DFT results

compound	space group	system	method	remark	result
lead monoxide	-	sheet	DFT (LDA)	-	electron affinity 2.72 eV
Sn3Hf3N8	No. 166	(11-20)-plane biaxial strain: +2%	DFT-PBEsol	-	energy relative to the unstrained cell 12.21 meV/atom; mean in-plane stress, positive in tension 7.476 GPa
tungsten telluride	-	sheet	HSE06@PBE	-	ionization energy 4.80 eV
CSi7	No. 146	-	GFN1-xTB (tight binding)	-	volume 17.3 Å³/atom
Na4ReN2S	P4/mmm	-	DFT-PBEsol	-	density of states within about 0.2 eV of the Fermi level 0.181 states/eV per atom
Al2CuCo	No. 123	-	PET-OMat-S (machine-learned potential)	-	shear modulus (Hill average) 66.73 GPa; Young's modulus (Hill average) 172.8 GPa; elastic constant C11 194.2 GPa; elastic constant C12 115.6 GPa; elastic constant C13 120.8 GPa; elastic constant C33 164.2 GPa
Mn6AlIn	Pm-3	-	DFT-PBEsol	-	net magnetic moment 0.43 μB/atom
L21 FeRu2Si	-	using the Ru2GeSi cell parameters	RPBE	doubtful	density of states within about 0.2 eV of the Fermi level 0.597 states/eV per atom